Crystal  Symmetry  Functional  Result
Cu9Si2O8(NO3)  P1, #1  DFT (r2SCAN)  modulus of rigidity 26 GPa; E-modulus 70 GPa
HoFe2Si2  I4/mmm, #139  DFT (r2SCAN)  compression modulus 132 GPa
Ag2SnTe2S  Cc, #9  the study of doping limits (r2SCAN, against HSE06's band edges)  lowest Fermi level attainable by p-type doping, referenced to the VBM -0.30 eV
inverse perovskite Sc3AlN(210) slab  -  DFT (r2SCAN)  electron work function 3.28 eV